Simulation summary

RPBE//rev-vdW-DF2 predicts that COOH on Ru(0001) with 1.3 cod nm⁻² preadsorbed (1.59 nm² cell, cod: 1,5-cyclooctadiene) (remark: the same calculation in rev-vdW-DF2 missed its lab check on clean surfaces) has a formation energy (gas-phase references: H₂O, CH₄, H₂) of 1.81 eV. LAK with a full core hole on r2SCAN geometries predicts that an O atom (neighbours Ga at 1.85 Å (which has 4 O), Ga at 1.86 Å (4 O), In at 2.19 Å (6 O)) in amorphous In-Ga-Zn-O (In:Ga:Zn = 4:2:3) (quenched, defect-free, sample ID 5, 1 eV broadening applied, energy calibrant: measured ZnO peak) (remark: not checked against measurements; a learned potential made the glass) has an O K-edge XAS peak cross-section (1st of 3 peaks) of 0.93 Mb, an oxygen K-edge photoabsorption cross section at peak 2 of 3 of 1.14 Mb and a maximum cross-section of the 3rd of 3 peaks in the O K-edge absorption spectrum of 0.91 Mb.